Computed values

- Hg2SnSiAs4 in I-4, No. 82, substitutional Al on the Hg site (site 2 of 2), 1/8 substitution: DFT-HSE06 computed gap between filled and empty levels 0.000 eV
- Al8PAs5Sb2 in Cm: DFT-PBEsol computed widest gap near the Fermi level 0.388 eV, computed gap between filled and empty levels 0.388 eV
- CaC2N2S2 in C2/c, Y substituting for Ca, 25% Y: r²SCAN+D3(BJ)-ATM (remark: doubtful) net spin moment of the cell 0.333 μB, largest spin moment on one atom 0.060 μB
- KNbO3 in P4mm, Ca substituting for K, 1 in 8: DFT-r2SCAN (remark: doubtful) substitution energy -1.96 eV